Computed values

According to PBEsol, the Pd₄Te (001) surface (P4̄2₁c) (8.6 Å film) has a mean density of states in a window of roughly ±0.2 eV centred on EF of 0.804 states/eV per atom.

According to r²SCAN+SOC, the Sc₂Ru₃Al (010) surface (Cmmm) (19.7 Å film) has a mean density of states in a window of roughly ±0.2 eV centred on EF of 0.865 states/eV per atom.

According to LDA, the Hf₆In₂N (0001) surface (P3̄m1) (10.2 Å film) has a mean density of states in a window of roughly ±0.2 eV centred on EF of 1.320 states/eV per atom.

According to PBEsol, the URh₂Ge₂ (100) surface (P4/nmm) (4.1 Å film) (remark: not the ground state) has a mean density of states in a window of roughly ±0.2 eV centred on EF of 1.421 states/eV per atom, a spin polarisation of the electronic states near the Fermi level of 61.21 % and a largest atomic spin magnetic moment of 1.497 Bohr magnetons.

At the PBEsol level, the TiNi₂Si₃ (101) surface (I4/mmm) (3.7 Å film) shows a mean density of states in a window of roughly ±0.2 eV centred on EF of 0.558 states/eV per atom.

At the r²SCAN+rVV10 level, rock-salt SnAs (Fm3̄m) shows a mean density of states in a window of roughly ±0.2 eV centred on EF of 0.311 states/eV per atom and an average Fermi velocity of 15.04 10⁵ m/s.

According to PBEsol, the Ca₂PdAu (110) surface (Fm3̄m) (10.0 Å film) has a mean density of states in a window of roughly ±0.2 eV centred on EF of 0.435 states/eV per atom.

According to r²SCAN, the CeRuSn (001) surface (C2/m) (14.4 Å film) (remark: doubtful: the average over energy may be far from the value at the Fermi level itself, and can even change the other way) has a mean density of states in a window of roughly ±0.2 eV centred on EF of 0.898 states/eV per atom.